- ZrCu3Be2 (No. 191): DFT (r2SCAN) density 6.77 g/cm³, energy above competing phases 52 meV/atom, cohesive energy 4.32 eV/atom, states at Fermi level 0.52 per eV per atom
- Si2O3(SO4) (No. 5): DFT (PBE) volume 15 Å³ per atom